First-principles data

compound & space group & system & theory & largest spin moment on one atom [μB] & experiment \\
\hline
rhombohedral Mn1 O3 Sr1 & R-3c, rhombohedral & opposite spins on successive (0001) layers & DFT (LDA) & 2.358 & Mn1 O3 Sr1 (cubic, Pm-3m): ordered moment = 2.6 μB (for Mn, 77 K) \\